| compound | system | theory | remark | change in electron barrier height on polarisation reversal (pointing away from the electrode minus towards it) [eV] |
|---|---|---|---|---|
| orthorhombic (Pca2_1) Hf$_{0.5}$Zr$_{0.5}$O$_2$(001) ferroelectric capacitor with Mo(110) electrodes at zero bias | 8 cation planes thick, ordered alloy, bcc Mo strained to fit the film, abrupt single-domain model, polarization counted from cubic fluorite, with 1/2 O added for each outermost cation at its top interface, at the top electrode | PBEsol with a finer k-mesh on r2SCAN+rVV10 geometries | the same calculation in r2SCAN+rVV10 missed its lab check; includes any change in the interface's bonding | -0.20 |